Simulation summary

compound & space group & system & functional & remark & conduction-band effective mass [m_0] & experimental value \\
\hline
triclinic ordered BeI1.25Br0.75 & P1 & pressurized to 1.5 GPa & r2SCAN+rVV10 & - & 0.47 & - \\
orthorhombic O3PbZr & Amm2 & biaxially strained by +2% in the (001) plane & GGA-PBE & - & 0.36 & - \\
fluorite TiO2 & Fm-3m & - & rSCAN & - & 0.82 & TiO2 (anatase, I41/amd): electron mass = 1 m_e (single crystal) \\
rhombohedral ordered CsTlI1.5Cl1.5 & R3m & biaxially strained by +1% in the (0001) plane & DFT-LDA & doubtful & 0.25 & - \\
orthorhombic ordered GeS0.5Se0.5 & Pmn2_1 & biaxially strained by -0.5% in the (010) plane & GLLB-SC & - & 0.30 & - \\
alpha-N4Si3 & - & +1.6% [0001] uniaxial strain, lateral dimensions fixed & GGA-PBEsol & - & 0.73 & N4Si3 (amorphous): electron mass = 0.5 m_e (film, approximate value) \\
rhombohedral GaS & R3m & +3.6% [0001] uniaxial strain, lateral dimensions fixed & PBEsol+D3(BJ) & - & 0.44 & - \\
monoclinic Bi4O12Ti3 & C2/m & biaxially strained by +1.6% in the (001) plane & DFT-LDA & - & 0.60 & - \\
SnSiO3 & Pm-3m & - & revPBE & - & 0.29 & - \\
orthorhombic ordered W0.5Mo0.5O3 & Amm2 & pressurized to 4.5 GPa & GGA-PBE & doubtful & 0.43 & - \\
Ga2CS & R3m & -2% uniaxial strain along [0001] & GGA-PBE & - & 0.32 & - \\
orthorhombic MgO4S & Cmcm & +3.6% shear deformation between [010] and [100] & GGA-PBE & - & 0.50 & - \\
tetragonal O2SnZn & P4mm & - & revPBE+D3 & - & 0.50 & - \\
BaPbZr2O6 & Pmm2 & -3.6% uniaxial strain along [100] & DFT-LDA & - & 0.68 & - \\
trigonal Al2AsInP2 & P3m1 & - & LAK & - & 0.37 & - \\
orthorhombic ordered Ca0.5Sr0.5TiO3 & Pmm2 & biaxially strained by -1% in the (001) plane & r2SCAN meta-GGA & - & 0.65 & - \\